{"compound": "baddeleyite-type HfO₂", "system": "Ta interstitial defect (Taᵢ), charge -2, spin 1/2, about C1 symmetry, nucleus: Hf with 7 O at 2.09 to 2.26 Å, 2.86 Å from the atom with the most spin", "method": "DD-PBE0 on HSE06 geometries", "remark": "hardly checked against measurements for such a metal; this charge is never the stable one; the orbital term is left out, and may be large; the isotropic part lacks core polarization", "isotropic hyperfine coupling constant of ¹⁷⁷Hf [MHz]": -13.3, "¹⁷⁷Hf anisotropic hyperfine parameter b (A∥ = a + 2b) [MHz]": -2.03}